{"compound": "Ti2InC", "space_group": "R-3m", "method": "DFT-r2SCAN", "bulk elastic modulus [GPa]": 135, "observed": "Ti2InC (MAX 211): bulk modulus = 148 GPa (anvil cell compression)"}